PBE gives the (11-20) surface plane of InAl2Sb3 in P3m1, No. 156 (thickness t = 9.0 Å) an average nearest-neighbor distance of 2.708 Å, a slab thickness between the outermost nuclei of 7.727 Å and a shortest interatomic distance of 2.669 Å.

LDA predicts that the (11-20) surface plane of InGaZnO4 in R3m, No. 160 (thickness t = 6.6 Å) has an average nearest-neighbor distance of 1.912 Å, a slab thickness between the outermost nuclei of 5.134 Å and a shortest interatomic distance of 1.831 Å.

PBEsol gives the (11-20) surface of Al2PAs in R3m (5.9 Å film) an average nearest-neighbor distance of 2.372 Å, a slab thickness between the outermost nuclei of 4.494 Å and a shortest interatomic distance of 2.326 Å.

PBEsol gives the (010) surface plane of HfTiN in Cmmm, No. 65 (thickness t = 3.7 Å) an average nearest-neighbor distance of 2.082 Å, a slab thickness between the outermost nuclei of 2.838 Å and a shortest interatomic distance of 2.056 Å.

PBEsol gives the (010) surface plane of MoFeP in Pnma, No. 62 (thickness t = 3.6 Å) (remark: doubtful) an average nearest-neighbor distance of 2.326 Å, a slab thickness between the outermost nuclei of 2.456 Å and a shortest interatomic distance of 2.303 Å.

rev-vdW-DF2 predicts that a sheet of CuSb4AlTe8 in C2/m (1 layer) has an average nearest-neighbor distance of 2.880 Å, a vertical height h between the lowest and highest atoms of 10.72 Å, a lattice parameter a of 4.224 Å and a lattice parameter b of 7.262 Å.

PBEsol gives a (101) slab of Th2Al (approximately 11 Å thick, with La on the outermost Th sites) an average nearest-neighbor distance of 3.033 Å, a vertical height h between the lowest and highest atoms of 9.930 Å and a first-neighbor distance from a substitutional site to the film's host atoms of 3.123 Å.

PBEsol predicts that a (11-20) slab of MgZnSe2 (approximately 8 Å thick, {110} in cubic notation, with tellurium replacing the outermost selenium) has an average nearest-neighbor distance of 2.454 Å, a vertical height h between the lowest and highest atoms of 7.314 Å and a first-neighbor distance from a substitutional site to the film's host atoms of 2.544 Å.

PBE gives the (110) surface plane of CoNiAl2 in P4/mmm, No. 123 (thickness t = 4.1 Å) an average nearest-neighbor distance of 2.473 Å, a slab thickness between the outermost nuclei of 2.184 Å and a shortest interatomic distance of 2.469 Å.

PBEsol predicts that the (11-20) surface plane of TaInSe2 in P-6m2, No. 187 (thickness t = 10.2 Å) has an average nearest-neighbor distance of 2.633 Å, a slab thickness between the outermost nuclei of 8.700 Å and a shortest interatomic distance of 2.442 Å.

PBEsol gives the (100) surface plane of PbZnPF in P4/nmm, No. 129 (thickness t = 4.0 Å) an average nearest-neighbor distance of 2.296 Å, a slab thickness between the outermost nuclei of 1.989 Å and a shortest interatomic distance of 2.245 Å.

PBE gives the (11-20) surface plane of MoN in P63/mmc, No. 194 (thickness t = 7.1 Å) an average nearest-neighbor distance of 2.102 Å, a slab thickness between the outermost nuclei of 5.609 Å and a shortest interatomic distance of 2.047 Å.